Computed values

DFT-PBEsol gives Zn2Ca3Ba [P4mm, No. 99] (remark: without LO-TO splitting) a highest optical phonon frequency at Γ of 173 cm^-1. PET-OMAD-S (machine-learned potential) gives Cu2Y2Zn2As3P [Cm, No. 8] (+2% biaxial strain parallel to (001), zero out-of-plane strain) (remark: without LO-TO splitting) a highest optical phonon frequency at Γ of 277 cm^-1. MACE-MPA-0 (machine-learned potential) predicts that NbSi3C4 [P3m1, No. 156] (remark: without LO-TO splitting) has a highest optical phonon frequency at Γ of 787 cm^-1. DFT-PBEsol gives Zn3HgS3Te [R3m, No. 160] (uniaxially strained by -0.8% along [1-100]) (remark: doubtful: the cells may differ in a second way, such as a distortion that only some of them made, so their differences needn't come from the stated change; without LO-TO splitting) a highest optical phonon frequency at Γ of 321 cm^-1. DFT (r2SCAN) predicts that Cu2ScMg [P6_3/mmc, No. 194] (remark: without LO-TO splitting) has a highest optical phonon frequency at Γ of 299 cm^-1. PET-OMat-S+D3(BJ) (machine-learned potential) gives ZnHg4Se2Te3 [R3m, No. 160] ((11-20)-plane biaxial strain: -2%) (remark: without LO-TO splitting) a highest optical phonon frequency at Γ of 183 cm^-1. DFT (r2SCAN) predicts that BeCaBaSb2 [Cmc2_1, No. 36] (P = 0.5 GPa) (remark: without LO-TO splitting) has a highest optical phonon frequency at Γ of 364 cm^-1. MACE-MPA-0 (machine-learned potential) predicts that Sc2PdAg [Fm-3m] (remark: without LO-TO splitting) has a highest optical phonon frequency at Γ of 170 cm^-1.